Computed values

- monoclinic gallium oxide, tungsten on the gallium site (WGa), charge +1, spin 1, on the Ga site with 6 O at a mean 2.00 Å, about C1 symmetry, nucleus: Ga with 4 O at 1.83 to 1.85 Å, 3.38 Å from the atom with the most spin: HSE (remark: the isotropic part lacks core polarization) smallest-magnitude principal value of the ⁶⁹Ga hyperfine tensor 34.8 MHz, ⁶⁹Ga principal hyperfine coupling constant (second largest in magnitude) 35.0 MHz, principal value of A(⁶⁹Ga) with the greatest magnitude 39.2 MHz
- wurtzite GaN (space group P63mc), Ge on Ga's site next to a vacancy of N, charge +1, spin 1/2, about C3v symmetry, nucleus: Ga with 4 N at 1.94 to 1.95 Å, 5.2 Å from the atom with the most spin: HSE (remark: the isotropic part lacks core polarization) smallest-magnitude principal value of the ⁶⁹Ga hyperfine tensor -12.6 MHz, ⁶⁹Ga principal hyperfine coupling constant (second largest in magnitude) -13.7 MHz, principal value of A(⁶⁹Ga) with the greatest magnitude -13.7 MHz